Cs2RbCaF5 in Immm was studied in HSE06, where its calculated band gap Eg equals 7.45 eV.

Fe6IrPt5 in Immm was studied in r2SCAN, where its Bader volume averaged over Fe sites equals 9.8 Å³, its Bader volume averaged over Ir sites equals 17.6 Å³ and its Bader volume averaged over Pt sites equals 17.9 Å³.

Bi2AsP in R3m was studied in r2SCAN+rVV10, where its EFG tensor eigenvalue Vzz for As equals -3.52 ×10²¹ V/m², its asymmetry parameter η of the As EFG tensor equals 0.00, its absolute value of the nuclear quadrupole coupling constant of arsenic equals 26.5 MHz, its frequency of the uppermost As NQR line equals 13.2 MHz, its EFG tensor eigenvalue Vzz for P equals -2.18 ×10²¹ V/m² and its asymmetry parameter η of the P EFG tensor equals 0.00.

Within r2SCAN, MnPt15In4 in P4/mmm is found to have a maximum ρλ over the transport axes of 18.4 ×10⁻¹⁶ Ω m² and a current spin polarisation P of 2 %.